First-principles data

Within r2SCAN, Al₂In₂SbTe₃ (Imm2) (remark: doubtful: it includes the strain energy of another functional's geometry) is found to have a formation energy per atom of -0.2 eV per atom.